DFT results

Within MACE-MPA-0+D3(BJ) (machine-learned potential), lead substituting for tin (Pb_Sn) (site 1 of 2) in ZrSnS3Se [P3m1] (1 in 6) is found to have a substitution energy of 1.44 eV.
Within GGA-PBEsol, gallium substituting for gold (Ga_Au) in Sc-Au-Ag compound Sc2AuAg3 [P4mm] (1 in 4) (remark: doubtful) is found to have a substitution energy of 0.62 eV.
Within r²SCAN, silver substituting for palladium (Ag_Pd) (site 4 of 4) in Zr-Pd-Zn compound Zr2Pd9Zn [P4/mmm] (1 in 36) is found to have a substitution energy of 0.44 eV.
Gallium substituting for indium (Ga_In) (4-fold site) in Sr-Pt-In compound SrPt2In2 [P-1] (1 in 12) was studied in HSE (remark: doubtful: it includes the strain energy of another functional's geometry), where its substitution energy equals -0.14 eV.